First-principles data

PBEsol run on (10-10)-oriented intermetallic TaNiGa surface (space group No. 189), film thickness 5.4 Å finished: density of states N(E) averaged over approximately E_F ± 0.2 eV = 1.029 states/eV per atom
r²SCAN run on Zr2NbSi2 (zirconium niobium silicide) (space group No. 127), W(Nb) defect, 1/6 substitution finished: a = 6.850 angstrom, c-axis lattice parameter = 3.756 angstrom, mean dopant-site bond length (CN = 4) = 2.689 angstrom, per-atom volume change ΔV/V_0 = -0.705 %
r²SCAN run on (110)-oriented intermetallic RhPdZnGa surface (space group No. 216), film thickness 4.2 Å finished: vacuum work function = 4.68 eV
r²SCAN run on (001)-oriented intermetallic NbW2Mo8 surface (space group No. 12), film thickness 11.9 Å finished: average nearest-neighbor distance ⟨d_NN⟩ = 2.622 angstrom, distance between the top and bottom atomic planes of the slab = 10.96 angstrom, shortest interatomic contact = 2.508 angstrom
HISS run on Ge3O4, (010)-cut slab, approximately 12 Å thick, with S on the outermost O sites finished: ionization energy = 5.80 eV
MS-PBEl run on intermetallic Ti6PdAu (space group No. 200) finished: density of states N(E) averaged over approximately E_F ± 0.4 eV = 1.168 states/eV per atom
HSEsol run on Ir6Al2B (iridium aluminum boride), (111)-cut slab, around 9 Å in thickness, indices relative to the ordered structure's axes, outermost Al exchanged for Ga finished: vacuum work function = 5.35 eV
r²SCAN run on SrMgIrO6 (space group P312), neutral O vacancy, 27-atom cell, from the pure elements finished: defect formation enthalpy ΔH_f = 0.66 eV